Computed values

Compound & Case & Theory & Remark & Total energy referenced to the rutile polymorph [meV per formula unit] \\
\hline
brookite TiO2 with 2 Al for Ti and 2 Cl for O in 8 formula units & lowest arrangement found, stress-free & LDA & the same calculation in r2SCAN+rVV10 missed its lab check; these methods wrongly put other TiO2 phases below rutile; the brookite cell's phonons weren't tested & -61.1 \\
α-PbO2-type TiO2 with 4 Ta for Ti and 1 Ti vacancy in 12 formula units & most stable arrangement identified, cell fully relaxed at 0 GPa & PBEsol & the same calculation in r2SCAN+rVV10 missed its lab check; the rutile cell can't hold a distortion that may lower it; these methods wrongly put other TiO2 phases below rutile; the α-PbO2-type cell's phonons weren't tested & -23.3 \\
anatase polymorph of TiO2 with 2 O-site vacancies and substitution of 4 Ti by Y per 8 formula units & most stable arrangement identified, cell fully relaxed at 0 GPa & PBEsol & the same calculation in r2SCAN+rVV10 missed its lab check; the rutile cell is probably only metastable; the anatase cell is probably only metastable; the anatase cell is partly reconstructed; these methods wrongly put other TiO2 phases below rutile & -240.4 \\
Zn-doped α-PbO2-type TiO2 (1 Zn_Ti + 1 V_O per 8 f.u.) & most stable arrangement identified, cell fully relaxed at 0 GPa & PBEsol & the same calculation in r2SCAN+rVV10 missed its lab check; these methods wrongly put other TiO2 phases below rutile; the α-PbO2-type cell's phonons weren't tested & 5.6 \\